| Compound | System | Theory | Remark | log10 of the relative uptake rate on W(110) versus SiO₂ at 150 °C | log10 of the relative uptake rate on W(110) versus SiO₂ at 250 °C | log10 of the relative uptake rate on W(110) versus SiO₂ at 350 °C |
|---|---|---|---|---|---|---|
| pristine W(110) compared to a-SiO₂ with a surface OH density of 4.1 per nm² | initial uptake of (cyclopentadienyl)tris(dimethylamido)hafnium after the inhibitor 2,2,6,6-tetramethyl-3,5-heptanedione (enol) (100 Pa; a full layer wherever it stays), P_prec = 10 Pa | transition-state theory on optB88-vdW//r²SCAN+rVV10 (no better than guessing on published processes) | r2SCAN+rVV10 missed its lab check on sticking probabilities; first steps on ideal surfaces, not a film's selectivity; one patch of a glass that a learned potential made; the slab has a lower form; this approach missed its lab check on selectivity; uptake on SiO2 may be too low; uptake on W(110) is rough | -12.0 | 0.5 | 0.2 |